DFT results

| formula | case | functional | remark | activation energy Ea with respect to the adsorbed reactant state [eV] | E(TS) − E(separated reactants) [eV] | reverse barrier [eV] | effective activation energy Ea,eff (greatest rise from any state to any later state) [eV] |
|---|---|---|---|---|---|---|---|
| SiO2 (amorphous, OH surface density 4.1/nm²) | etch step (*O)3SiF + CH3F(g) → (*O)2SiF2 + *OCH3 (CH3F breaking the Si-O back bond), central Si with r(Si–F) = 1.58 Å and r(Si–O) = 1.60, 1.61, 1.63 Å before reaction, scissile bond 1.63 Å, A_cell = 1.45 nm² | HSE06-D3(BJ)//r2SCAN+rVV10 | r2SCAN+rVV10 missed its lab check on barriers; one patch of a glass that a learned potential made; one site of one small amorphous model; the reference surface relaxed to a lower form; the surface is metastable, as it has a lower form | 2.76 | 2.40 | 3.83 | 2.76 |